Formula, System, Method, Remark, Result
clean Ni(111), "ordered monolayer of the phosphonic acid C12H27O3P (R-PO(OH)2 → RPO3* + H2, R = dodecyl), 4.81 molecules per nm², 1 per cell", rev-vdW-DF2, this kind of calculation missed its lab check; such changes were mostly too negative, work function difference (coated minus uncoated) -1.23 eV
"hydroxylated wurtzite ZnO(0001), with 5.6 bridging OH per nm²", "ordered monolayer of the silanetriol C6H8O3Si (O-H* + R-Si(OH)3 → O-Si(OH)2R* + H2O, R = phenyl), 3.7 molecules per nm², 2 per cell", BEEF-vdW on rev-vdW-DF2 geometries, "this kind of calculation missed its lab check; the polar slab has an unscreened field; such changes were mostly too negative; the silanes aren't cross-linked; protons moved, so the layer isn't quite the equation's product; includes a rearrangement of the surface", coating-induced work function change Δφ from the vacuum level shift under flat-band conditions 1.38 eV
clean Mo(110), "ordered monolayer of the carboxylic acid C7H5F9O2 (R-COOH → RCOO* + ½ H2, R = 1H,1H,2H,2H-perfluorohexyl), 2.86 molecules per nm², 1 per cell", r²SCAN+rVV10 on rev-vdW-DF2 geometries, "this kind of calculation missed its lab check; such changes were mostly too negative; a carboxylate has bent over, and binds through its carbon too", work function difference (coated minus uncoated) 0.59 eV
bare (110) surface of RuAl, "ordered monolayer of the phosphonic acid C11H25O4P (R-PO(OH)2 → RPO3H* + ½ H2, R = 11-hydroxyundecyl), 3.99 molecules per nm², 1 per cell", BEEF-vdW on rev-vdW-DF2 geometries, this kind of calculation missed its lab check; r2SCAN+rVV10's magnetism here may be an artefact; such changes were mostly too negative, work function difference (coated minus uncoated) -0.71 eV
clean Au(111), "ordered monolayer of the alkyne C12H5F17 (R-C≡CH → RCC* + ½ H2, R = 1H,1H,2H,2H-perfluorodecyl), 2.75 molecules per nm², 1 per cell", BEEF-vdW on rev-vdW-DF2 geometries, this kind of calculation missed its lab check; such changes were mostly too negative; without the herringbone reconstruction, work function difference (coated minus uncoated) -0.19 eV
bare (110) surface of NiAl, "ordered monolayer of the carboxylic acid C11H5F17O2 (R-COOH → RCOO* + ½ H2, R = 1H,1H,2H,2H-perfluorodecyl), 2.47 molecules per nm², 2 per cell", BEEF-vdW on rev-vdW-DF2 geometries, this kind of calculation missed its lab check; such changes were mostly too negative, work function difference (coated minus uncoated) -0.18 eV
bare rutile SnO₂(110), "ordered monolayer of the alcohol C10H5F17O (R-OH → RO* + H*, R = 1H,1H,2H,2H-perfluorodecyl, H* on a surface anion), 2.33 molecules per nm², 1 per cell", r²SCAN+rVV10 on rev-vdW-DF2 geometries, this kind of calculation missed its lab check; sensitive to the slab's thickness; such changes were mostly too negative, coating-induced work function change Δφ from the vacuum level shift under flat-band conditions -0.30 eV
bare Ir(111), "ordered monolayer of the carboxylic acid C12H24O2 (R-COOH → RCOO* + ½ H2, R = undecyl), 3.93 molecules per nm², 1 per cell", r²SCAN+rVV10 on rev-vdW-DF2 geometries, this kind of calculation missed its lab check; such changes were mostly too negative, work function difference (coated minus uncoated) -1.89 eV